First-principles data

- rhombohedral GeSnSeTe [R-3m]: PET-OMat-S (machine-learned potential) Voigt–Reuss–Hill shear modulus 27.06 GPa, Hill-averaged Young's modulus 67.72 GPa, stiffness matrix element C11 78.28 GPa, stiffness matrix element C12 21.49 GPa, stiffness matrix element C13 34.90 GPa, stiffness matrix element C33 69.76 GPa
- tetragonal NiRhLu2 [P4/mmm]: PET-OMat-S (machine-learned potential) Voigt–Reuss–Hill shear modulus 45.32 GPa, Hill-averaged Young's modulus 119.0 GPa, stiffness matrix element C11 179.3 GPa, stiffness matrix element C12 68.21 GPa, stiffness matrix element C13 73.12 GPa, stiffness matrix element C33 167.7 GPa
- rhombohedral Ti3Te2Se [R32]: DFT-HSE06 Voigt–Reuss–Hill shear modulus 71.90 GPa, Hill-averaged Young's modulus 177.0 GPa, stiffness matrix element C11 162.4 GPa, stiffness matrix element C12 64.27 GPa, stiffness matrix element C13 76.15 GPa, stiffness matrix element C33 251.1 GPa
- cubic In3BN4 [P-43m]: MACE-MPA-0 (machine-learned potential) Voigt–Reuss–Hill shear modulus 64.26 GPa, Hill-averaged Young's modulus 170.4 GPa, stiffness matrix element C11 224.2 GPa, stiffness matrix element C12 132.1 GPa, stiffness matrix element C44 80.35 GPa, ν_VRH 0.326
- WVN2 [P-6]: PET-MAD-S 1.6 (machine-learned potential) Voigt–Reuss–Hill shear modulus 178.0 GPa, Hill-averaged Young's modulus 449.4 GPa, stiffness matrix element C11 543.2 GPa, stiffness matrix element C12 206.5 GPa, stiffness matrix element C13 160.1 GPa, stiffness matrix element C33 710.1 GPa
- Sr2LaNbO6 [C2/m]: MACE-MPA-0+D3(BJ) (machine-learned potential) Voigt–Reuss–Hill shear modulus 43.43 GPa, Hill-averaged Young's modulus 116.8 GPa, ν_VRH 0.345, isotropic aggregate V_P 5.794 km/s, transverse elastic wave velocity in the polycrystal 2.820 km/s, Debye temperature from elastic constants 380.0 K
- orthorhombic VMgO3 [Cmcm]: DFT-PBEsol Voigt–Reuss–Hill shear modulus 34.61 GPa, Hill-averaged Young's modulus 94.41 GPa, max. atomic spin moment m_s 0.754 Bohr magnetons, ν_VRH 0.364, isotropic aggregate V_P 7.400 km/s, transverse elastic wave velocity in the polycrystal 3.423 km/s
- trigonal AlGa2AsSb2 [P3m1]: PET-MAD-S 1.6 (machine-learned potential) Voigt–Reuss–Hill shear modulus 31.49 GPa, Hill-averaged Young's modulus 79.04 GPa, stiffness matrix element C11 98.65 GPa, stiffness matrix element C12 32.40 GPa, stiffness matrix element C13 27.81 GPa, stiffness matrix element C33 111.3 GPa
- La2Rh3Ge [R-3m]: PET-OMat-S (machine-learned potential) Voigt–Reuss–Hill shear modulus 30.80 GPa, Hill-averaged Young's modulus 84.74 GPa, stiffness matrix element C11 170.9 GPa, stiffness matrix element C12 59.21 GPa, stiffness matrix element C13 94.34 GPa, stiffness matrix element C33 200.4 GPa
- CdHg3TeSe3 [Cm]: DFT-PBEsol Voigt–Reuss–Hill shear modulus 14.28 GPa, Hill-averaged Young's modulus 39.02 GPa, maximum zone-centre vibrational frequency of the computational cell 180.6 cm-1, mixing enthalpy with respect to I-42m CdHg3Se4 and I-42m CdHg3Te4 5.770 meV per atom, ν_VRH 0.366, isotropic aggregate V_P 3.014 km/s
- tetragonal Pd5NiV2 [I4/mmm]: PET-OMat-S (machine-learned potential) Voigt–Reuss–Hill shear modulus 83.49 GPa, Hill-averaged Young's modulus 216.7 GPa, maximum zone-centre vibrational frequency of the computational cell 245.7 cm-1, mixing enthalpy with respect to Pm-3m VPd3 and Pm-3m VNi3 31.07 meV per atom, ν_VRH 0.298, isotropic aggregate V_P 5.362 km/s
- tetragonal Au2CuAsTe4 [I-42m]: MACE-MPA-0 (machine-learned potential) Voigt–Reuss–Hill shear modulus 4.63 GPa, Hill-averaged Young's modulus 13.40 GPa, stiffness matrix element C11 45.75 GPa, stiffness matrix element C12 42.59 GPa, stiffness matrix element C13 38.36 GPa, stiffness matrix element C33 47.61 GPa
- trigonal KGeSb [P3m1]: MACE-MPA-0 (machine-learned potential) Voigt–Reuss–Hill shear modulus 13.14 GPa, Hill-averaged Young's modulus 34.13 GPa, stiffness matrix element C11 55.51 GPa, stiffness matrix element C12 16.98 GPa, stiffness matrix element C13 19.38 GPa, stiffness matrix element C33 36.43 GPa
- orthorhombic Al2SrS2Se2 [Cccm]: PET-MAD-S 1.6+D3(BJ) (machine-learned potential) Voigt–Reuss–Hill shear modulus 24.93 GPa, Hill-averaged Young's modulus 62.04 GPa, ν_VRH 0.244, isotropic aggregate V_P 4.604 km/s, transverse elastic wave velocity in the polycrystal 2.678 km/s, Debye temperature from elastic constants 303.2 K
- monoclinic SnHgNa2SSe3 [Cm]: DFT-r2SCAN Voigt–Reuss–Hill shear modulus 6.16 GPa, Hill-averaged Young's modulus 17.31 GPa, ν_VRH 0.404, isotropic aggregate V_P 2.945 km/s, transverse elastic wave velocity in the polycrystal 1.180 km/s
- cubic NbAlPb2O6 [Fm-3m]: SevenNet-l3i5 (machine-learned potential) Voigt–Reuss–Hill shear modulus 78.25 GPa, Hill-averaged Young's modulus 203.4 GPa, stiffness matrix element C11 253.2 GPa, stiffness matrix element C12 127.0 GPa, stiffness matrix element C44 90.38 GPa, maximum zone-centre vibrational frequency of the computational cell 781.5 cm-1